Computed values

[GGA-PBEsol] TiAu2 (#139), Pd at the Au position, 1-in-18 replacement: mean density of states in a window of roughly ±0.4 eV centred on EF = 0.683 states/eV per atom, spin polarization near EF = 12.01 %, total spin moment per cell = 1.559 μB, maximum local spin moment = 0.192 μB
[MS-B86bl] SrPd2InSi (P4/nmm), Ca substituting for Sr, 12.5% Ca: mean density of states in a window of roughly ±0.4 eV centred on EF = 0.498 states/eV per atom
[GGA-PBEsol] PdNi3GeSi3 (#146), neutral Si-site vacancy, 32-atom host supercell (remark: doubtful: the average over energy may be far from the value at the Fermi level itself, and can even change the other way): mean density of states in a window of roughly ±0.4 eV centred on EF = 0.395 states/eV per atom
[MS0] W7Mo (R-3m), neutral N interstitial, 32-atom cell: mean density of states in a window of roughly ±0.4 eV centred on EF = 0.523 states/eV per atom
[OFR2] Ru2GeSi (Fm-3m): mean density of states in a window of roughly ±0.4 eV centred on EF = 0.198 states/eV per atom
[LDA] Hf4FeGa (P4/mcc): mean density of states in a window of roughly ±0.4 eV centred on EF = 1.094 states/eV per atom
[GFN1-xTB (tight binding)] Ge6Si5C (Pm): mean density of states in a window of roughly ±0.4 eV centred on EF = 0.113 states/eV per atom
[r²SCAN] Co11Pd3Ni2 (Pm), neutral Co vacancy (site 11 of 11), 32-atom cell: mean density of states in a window of roughly ±0.4 eV centred on EF = 0.816 states/eV per atom, spin polarization near EF = -68.16 %, total spin moment per cell = 44.67 μB, maximum local spin moment = 2.079 μB
[r²SCAN] Ti5Ir6Zn (#12), neutral Zn antisite on the Ti site (site 3 of 3), 24-atom host supercell: mean density of states in a window of roughly ±0.4 eV centred on EF = 0.487 states/eV per atom
[SOGGA] Co6AlGe (P4/mmm), neutral Co vacancy (site 3 of 3), 32-atom cell: mean density of states in a window of roughly ±0.4 eV centred on EF = 1.195 states/eV per atom, spin polarization near EF = -63.02 %, total spin moment per cell = 29.81 μB, maximum local spin moment = 1.709 μB
[HSE12] La2Pt3PdSn2 (#156), neutral La-site vacancy (8-fold site), 32-atom host supercell: mean density of states in a window of roughly ±0.4 eV centred on EF = 0.401 states/eV per atom
[MGGAC] Pd13Sn2 (#2): mean density of states in a window of roughly ±0.4 eV centred on EF = 0.929 states/eV per atom
[SOGGA11] LaCu7O12 (Im-3), neutral O interstitial, 40-atom cell: mean density of states in a window of roughly ±0.4 eV centred on EF = 0.459 states/eV per atom
[HSE12] HfZr3Sb2As2 (#156), Bi at the As position (next to 6 Zr), 1-in-8 replacement: mean density of states in a window of roughly ±0.4 eV centred on EF = 0.240 states/eV per atom
[vdW-DF2] CrTiHfN3 (#156), neutral Hf-site vacancy, 24-atom host supercell (remark: not the ground state): mean density of states in a window of roughly ±0.4 eV centred on EF = 0.308 states/eV per atom, spin polarization near EF = -9.22 %, maximum local spin moment = 2.549 μB
[r²SCAN+D3(BJ)] CaLaBi6 (P4/mmm), neutral Bi vacancy (next to 8 Bi and 4 La), 32-atom cell: mean density of states in a window of roughly ±0.4 eV centred on EF = 0.552 states/eV per atom
[r²SCAN+SOC] Mo6GaSi (Pm-3), Nb substituting for Mo, 1 in 24: mean density of states in a window of roughly ±0.4 eV centred on EF = 0.440 states/eV per atom
[LDA] YNi4B (#191), C at the B position, 25% C doping: mean density of states in a window of roughly ±0.4 eV centred on EF = 0.574 states/eV per atom
[HSE] Ca3YHf2As6 (#12): mean density of states in a window of roughly ±0.4 eV centred on EF = 0.225 states/eV per atom
[HSEsol] Ca3PtGa3Sn2 (#157), neutral Sn-site vacancy, 27-atom host supercell: mean density of states in a window of roughly ±0.4 eV centred on EF = 0.281 states/eV per atom
[HSE] Mg2Ni3As (#166), neutral As antisite on the Ni site, 24-atom host supercell: mean density of states in a window of roughly ±0.4 eV centred on EF = 0.319 states/eV per atom
[HSEsol] CaMg2Zn9 (C2/m): mean density of states in a window of roughly ±0.4 eV centred on EF = 0.254 states/eV per atom
[GGA-PBEsol] LaGa (#63): mean density of states in a window of roughly ±0.4 eV centred on EF = 0.625 states/eV per atom, polycrystalline shear modulus in the Voigt-Reuss-Hill approximation = 35.62 GPa, VRH-averaged elastic modulus E = 89.53 GPa, Poisson's ratio (Voigt–Reuss–Hill average) = 0.257, longitudinal sound speed in the polycrystalline material = 3.905 km/s, transverse acoustic velocity vT in polycrystalline form = 2.234 km/s
[HSE] WAl5 (#15), Mo at the W position, 1-in-6 replacement: mean density of states in a window of roughly ±0.4 eV centred on EF = 0.221 states/eV per atom